According to harmonic transition-state theory on RPBE//rev-vdW-DF2, the elementary step CH3CCH* + * → CH2CCH* + H* on Rh(100) has a lg(k_fwd/s⁻¹) at 200 °C of 6.0, a lg(k_fwd/s⁻¹) at 300 °C of 7.1, a lg(k_fwd/s⁻¹) at 400 °C of 7.9, a log10 of the site-normalized backward rate constant in s⁻¹ at unit coverages, 300 °C of 8.3 and a common logarithm of the reaction probability per molecule striking the surface from the gas at 300 °C of 0.0.

At the harmonic transition-state theory on rev-vdW-DF2 level, Ir(acac)(CO)2* = Ir(CO)2* + acac* on Ir(111) (B precoverage 23.0 nm⁻²) (1.61 nm² cell, acac: acetylacetonate) (remark: this method missed its lab check on clean surfaces' barriers; the layer has a lower arrangement that the search missed; the search may have missed a lower arrangement of the layer; DFT didn't follow the whole path; may be too fast, as any rise to the separated fragments isn't counted) shows a lg(k_fwd/s⁻¹) at 200 °C of 6.7, a lg(k_fwd/s⁻¹) at 300 °C of 8.0, a lg(k_fwd/s⁻¹) at 400 °C of 8.9 and a common logarithm of the reaction probability per molecule striking the surface from the gas at 300 °C of 0.0.

At the harmonic transition-state theory on optB88-vdW//rev-vdW-DF2 level, CH3CH2I(ads) → C2H5(ads) + I(ads) on Ru(0001) at a CH2CHCHCH2 precoverage of 2.0 nm⁻² (slab cell with a surface area of 1.02 nm²) (remark: the same calculation in rev-vdW-DF2 missed its lab check on clean surfaces' barriers; the barrier may be too low, as DFT didn't follow the whole path) shows a lg(k_fwd/s⁻¹) at 200 °C of 11.5, a lg(k_fwd/s⁻¹) at 300 °C of 11.9, a lg(k_fwd/s⁻¹) at 400 °C of 12.1 and a log10 of the site-normalized backward rate constant in s⁻¹ at unit coverages, 300 °C of -1.8.

At the harmonic transition-state theory on optB88-vdW//rev-vdW-DF2 level, the dissociation of adsorbed SiF2CH3 into adsorbed SiFCH3 and F on Ni/Si-terminated NiSi(010) (b < a < c setting) (remark: the same calculation in rev-vdW-DF2 missed its lab check on barriers) shows a lg(k_fwd/s⁻¹) at 200 °C of 7.9, a lg(k_fwd/s⁻¹) at 300 °C of 8.7, a lg(k_fwd/s⁻¹) at 400 °C of 9.3 and a log10 of the site-normalized backward rate constant in s⁻¹ at unit coverages, 300 °C of 5.9.